First-principles data

Compound & Symmetry & Functional & Remark & Result \\
\hline
La2NiPt3In2 & P3m1 & DFT (r2SCAN) & metallic, and in good metals electrons carry most of the heat & B/G 2.49; v$_{l}$ 3.34 km s⁻¹; transverse sound velocity 1.71 km s⁻¹; average sound velocity 1.91 km s⁻¹; Debye temperature (Θ$_{D}$) 204 K; minimal lattice thermal conductivity (k$_{min}$) 0.48 W m⁻¹ K⁻¹ \\
orthorhombic V$_{2}$FeNi$_{5}$ & No. 55 & DFT (r2SCAN) & - & mean atomic volume 11.1 A^3/atom \\
tetragonal Ca$_{8}$ZnCo$_{3}$Si$_{8}$O$_{28}$ & No. 81 & r²SCAN+U & - & net magnetic moment μ 0.06 μB per atom \\
triclinic C$_{15}$H$_{7}$NO$_{3}$S & No. 2 & r²SCAN+rVV10 & - & 2p orbital population per N atom (occupied states) 1.8; occupied N 2p band center relative to the valence band maximum -8.34 eV; 3p orbital population per S atom (occupied states) 3.7; occupied S 3p band center relative to the valence band maximum -3.68 eV \\
Ti3Mn4Si4 & Immm & DFT (r2SCAN) & - & 3d orbital population per Ti atom (occupied states) 3.0; mean energy of the filled titanium 3d states measured from the Fermi level -1.98 eV; 3d orbital population per Mn atom (occupied states) 5.9; mean energy of the filled manganese 3d states measured from the Fermi level -2.28 eV; 3p orbital population per Si atom (occupied states) 3.2; mean energy of the filled silicon 3p states measured from the Fermi level -3.64 eV \\
L21 Co$_{2}$ZrGa & - & DFT (r2SCAN) & - & avg. Bader charge (Co) -0.65 e; avg. Bader charge (Zr) 1.44 e; avg. Bader charge (Ga) -0.14 e \\
Sr2YSbO6 & R-3 & DFT (r2SCAN) & - & average volume of strontium atoms by Bader partitioning 16.9 Å^3; average volume of yttrium atoms by Bader partitioning 11.8 Å^3; average volume of antimony atoms by Bader partitioning 8.7 Å^3; average volume of oxygen atoms by Bader partitioning 14.5 Å^3 \\
La2Ru2Zn3 & C2/m & DFT (r2SCAN) & - & reflectance at 450 nm 52 %; reflectance at 550 nm 50 %; reflectance at 633 nm 52 %; reflectance at 650 nm 52 % \\
elpasolite Cs$_{2}$KYbF$_{6}$ & - & DFT (r2SCAN) & - & avg. Bader charge (Cs) 0.92 e; avg. Bader charge (K) 0.89 e; avg. Bader charge (Yb) 2.29 e; avg. Bader charge (F) -0.84 e \\
monoclinic Ag$_{2}$TeO$_{4}$ (silver tellurate) & No. 12 & DFT (r2SCAN) & - & avg. Bader charge (Ag) 0.67 e; avg. Bader charge (Te) 3.28 e; avg. Bader charge (O) -1.15 e \\
Cs3EuP2S8 & P21 & r²SCAN+rVV10 & - & P–S nearest-neighbor distance 2.01 angstrom; Eu–S nearest-neighbor distance 2.91 angstrom; Cs–S nearest-neighbor distance 3.44 angstrom \\
La3Ir7Ge2 & R-3m & DFT (r2SCAN) & - & Fermi-level DOS projected onto La 5d orbitals (per eV per La atom) 0.35; Fermi-level DOS projected onto La 4f orbitals (per eV per La atom) 0.077; Fermi-level DOS projected onto Ir 5d orbitals (per eV per Ir atom) 0.73; Fermi-level DOS projected onto Ge 4s orbitals (per eV per Ge atom) 0.027; Fermi-level DOS projected onto Ge 4p orbitals (per eV per Ge atom) 0.38 \\
orthorhombic MgZnPdO$_{4}$ & No. 74 & r²SCAN with spin–orbit coupling & - & spin-splitting energy ΔE (VB) 0.00 meV; α (VB spin splitting) 0.00 eV Å; spin-orbit-induced spin splitting in the conduction band 0.00 meV; linear spin-splitting coefficient of the conduction band 0.00 eV Å \\
orthorhombic K$_{2}$NaMnO$_{4}$ & No. 70 & r²SCAN+U & - & n-type DOS effective mass 15 m0; 300 K effective density of conduction-band states N$_{C}$ 1.5e+21 cm⁻³; gap to the next-higher conduction band in the same spin channel 0.00 eV; hole mass 18 m0; effective hole mass for density of states calculations 15 m0; N$_{v}$ at 300 K 1.4e+21 cm⁻³ \\
trigonal Cs$_{3}$LiHg$_{2}$F$_{9}$ & No. 164 & DFT (r2SCAN) & - & Li–F nearest-neighbor distance 2.15 angstrom; Hg–F nearest-neighbor distance 2.21 angstrom; Cs–F nearest-neighbor distance 3.10 angstrom \\
Tl3La2NpTe6 & C2/m & r²SCAN+rVV10 & - & energy above the convex hull 1 meV per atom; atomization energy per atom 4.17 eV per atom; mass per unit volume 7.12 g cm⁻³; formation energy E$_{f}$ calculated with spin–orbit coupling (SOC) -1.164 eV per atom \\
orthorhombic Ti$_{3}$NiPt$_{2}$ & No. 65 & DFT (r2SCAN) & - & shear modulus 81.6 GPa; Young's modulus of elasticity 215 GPa; Poisson coefficient 0.32; mass per unit volume 11.2 g cm⁻³; bulk modulus under hydrostatic loading 193 GPa; universal elastic anisotropy index 0.79 \\
cubic TiNiZnIn & No. 216 & DFT (r2SCAN) & - & Re ε$_{r}$ at 633 nm wavelength 6.3; imaginary part of the dielectric function at 633 nm 14 \\
tetragonal ordered Hf$_{0.5}$Ti$_{2.5}$Zn$_{2}$ & No. 123 & DFT (r2SCAN) & - & Fermi-level DOS projected onto Hf 5d orbitals (per eV per Hf atom) 0.53; Fermi-level DOS projected onto Ti 3d orbitals (per eV per Ti atom) 0.84; Fermi-level DOS projected onto Zn 3d orbitals (per eV per Zn atom) 0.009 \\
orthorhombic ZnNiVO$_{4}$ & No. 20 & r²SCAN+U & - & maximum spin moment within an atomic sphere 1.67 μ_B; min E(other magnetic orders) − min E(altermagnetic orders) -1.0 meV per magnetic atom \\
Ta2VCo9 & P4/mmm & DFT (r2SCAN) & - & EFG V$_{zz}$ (Ta) -0.34 ×10²¹ V/m²; η$_{Q}$(Ta) 0.00; modulus of the tantalum nuclear quadrupole coupling e²Qq/h 26.0 MHz; highest-frequency Ta NQR line 5.56 MHz; EFG V$_{zz}$ (V) 0.38 ×10²¹ V/m²; η$_{Q}$(V) 0.00 \\
monoclinic La$_{8}$AuZn$_{2}$ & No. 12 & DFT (r2SCAN) & - & 11 component of the elastic stiffness tensor in Voigt notation 55.2 GPa; 12 component of the elastic stiffness tensor in Voigt notation 28.5 GPa; 13 component of the elastic stiffness tensor in Voigt notation 28.3 GPa; 22 component of the elastic stiffness tensor in Voigt notation 57.0 GPa; 23 component of the elastic stiffness tensor in Voigt notation 28.7 GPa; 33 component of the elastic stiffness tensor in Voigt notation 52.6 GPa \\
monoclinic B$_{4}$TeO$_{8}$ & No. 15 & DFT (r2SCAN) & - & 2p orbital population per O atom (occupied states) 4.9; occupied O 2p band center relative to the valence band maximum -3.61 eV \\
orthorhombic Y$_{5}$RhIn$_{2}$ & No. 55 & DFT (r2SCAN) & - & plasma energy 1.98 eV; rms band velocity at the Fermi level 2.47 ×10⁵ m/s; ρ$_{0}$ × λ 33.6 ×10⁻¹⁶ Ω m²; lowest Drude plasma frequency 1.87 eV; Drude plasma energy (maximum over directions) 2.10 eV; figure of merit ρλ along the optimal transport axis 30.7 ×10⁻¹⁶ Ω m² \\